{"compound": "SrMg6La5", "space_group": "No. 12", "system": "neutral V_La (site 2 of 3), calculated in a cell of 24 atoms", "method": "TASK", "density of states within about 0.4 eV of the Fermi energy [states/eV per atom]": 0.926}
{"compound": "ordered AlP0.75As0.25", "space_group": "No. 156", "system": "Si_As, 1 of 4 replaced", "method": "PBEsol+D3(BJ)", "ΔE_sub [eV]": 1.95}
{"compound": "ordered LiCl0.75Br0.25", "space_group": "No. 221", "system": "neutral Cl_Br, calculated in a cell of 32 atoms", "method": "TASK", "computed largest gap near EF [eV]": 8.924, "computed gap between the highest occupied and lowest unoccupied levels [eV]": 8.924}
{"compound": "ScSe2", "system": "Ti substituting for Sc in a sheet, 1 in 12", "method": "r2SCAN+D3(BJ)", "remark": "doubtful: it includes the strain energy of another functional's geometry", "ΔE_sub [eV]": 1.65}
{"compound": "Mg2Al2Se3Te2", "space_group": "P-3m1", "system": "neutral Xe interstitial, 63-atom cell, from the pure elements", "method": "r2SCAN meta-GGA", "remark": "doubtful: it includes the strain energy of another functional's geometry", "E_f [eV]": 3.81}
{"compound": "PtTe5", "space_group": "P2/m", "method": "DFT-LDA", "remark": "doubtful: it includes the strain energy of another functional's geometry", "ΔEf [eV atom⁻¹]": -0.10}
{"compound": "Rb2NaRuF6", "space_group": "No. 225", "system": "neutral F_i, 30-site supercell, all Δμ = 0 relative to the elemental phases", "method": "r2SCAN meta-GGA", "E_f [eV]": -1.05}
{"compound": "TaNbWRu", "space_group": "F-43m", "system": "(110) surface, 6.7 Å film", "method": "HSE06 hybrid DFT", "vacuum work function [eV]": 4.65}
{"compound": "HfRuSb", "space_group": "F-43m", "system": "neutral Hf vacancy, 24-atom cell", "method": "HSE06 hybrid DFT", "density of states within about 0.4 eV of the Fermi energy [states/eV per atom]": 0.665}
{"compound": "La2BiSbTe2", "space_group": "P-4m2", "system": "Pb substituting for Bi, 1 in 4", "method": "DFT (PBEsol)", "ΔE_sub [eV]": 0.53}
{"compound": "VRh", "space_group": "No. 65", "system": "(100)-oriented surface, film thickness 11.5 Å", "method": "r2SCAN meta-GGA", "mean nearest-neighbour (NN) spacing [Å]": 2.439, "height difference between the highest and lowest nuclei in the film [Å]": 10.75, "shortest interatomic distance [Å]": 2.225}
{"compound": "Ba2N", "space_group": "No. 166", "system": "(10-11)-oriented surface, film thickness 16.8 Å", "method": "r2SCAN meta-GGA", "density of states within about 0.2 eV of the Fermi energy [states/eV per atom]": 0.479}
{"compound": "MoRuIr6Co4", "space_group": "No. 2", "method": "DFT-LDA", "remark": "doubtful: it includes the strain energy of another functional's geometry", "energy of mixing ΔE_mix (reference states: RuIr3Co2 and MoIr3Co2, both in space group C2/m) [meV per atom]": -18.48}
{"compound": "Mg3Zn4S2Se5", "space_group": "No. 160", "system": "As_S (next to 4 Zn), 1 of 6 replaced", "method": "HSE06 hybrid DFT", "lattice parameter a [Å]": 4.066, "unit-cell parameter c [Å]": 69.48, "average distance from the dopant site to its 4 nearest neighbors [Å]": 2.508, "relative change in volume per atom [%]": 0.861}
{"compound": "Ca4RhAu3", "space_group": "No. 166", "method": "DFT (PBEsol)", "remark": "without LO-TO splitting", "highest phonon wavenumber at q = 0 (without LO–TO splitting) [cm⁻¹]": 220}
{"compound": "In4GaAs5", "space_group": "I-4", "system": "(100) surface, 9.5 Å film", "method": "r2SCAN+SOC", "remark": "doubtful: it includes the strain energy of another functional's geometry", "γ_surf [J/m^2]": 0.87}